Simulation summary

compound & symmetry & case & measured & theory & remark & result \\
\hline
D0a MoNi$_3$ & - & (1 0 0) facet, 6.4 Å thick film & - & MACE-MPA-0 (machine-learned potential) & - & E$_{surf}$ 2.28 J/m^2 \\
CaF2-type NiSi$_2$ & - & (1 1 1) facet, 12.4 Å thick film & - & DFT-PBEsol & - & E$_{surf}$ 1.20 J/m^2 \\
ordered Bi$_2$S$_{1.5}$Te$_{1.5}$ & P$\bar{1}$ & neutral S monovacancy (VS) (6-fold site), 30 atoms/cell & - & PBE+D3(BJ) & - & avg. 1NN radial relaxation around the defect (+ outward, − inward) -0.050 Å; max. displacement of host atoms 0.090 Å \\
spinel ZnGa$_2$O$_4$ & - & neutral Ga monovacancy (VGa), 28 atoms/cell & - & DFT-HSE06 & - & calculated largest spacing between adjacent energy levels near the Fermi level 2.121 eV; calculated ε(lowest unoccupied) − ε(highest occupied) 0.000 eV; net spin magnetisation per cell 3 Bohr magnetons; maximum spin magnetic moment on a single atom 0.420 Bohr magnetons \\
ordered Cd$_{0.2}$Zn$_{0.8}$Te & R3m & - & - & bond-order (force field) & without LO-TO splitting & highest Γ-point phonon frequency 236 1/cm \\
SnSeTe & - & I substituting for Se in a sheet, 8.33% I & - & DFT-PBEsol & doubtful & E$_{vac}$ − E$_F$ 5.30 eV \\
AuBe & P213 & - & a = 4.668 Å (FeSi type (B20)) & DFT-r2SCAN & - & cell parameter a 4.687 Å; D$_{calc}$ 13.29 g/cm³; average nearest-neighbor distance 2.500 Å; min. internuclear distance 2.500 Å \\
InBi & P4/nmm & (0 0 1) facet, 14.7 Å thick film & - & DFT-PBE & doubtful: it includes the strain energy of another functional's geometry & E$_{surf}$ 0.17 J/m^2 \\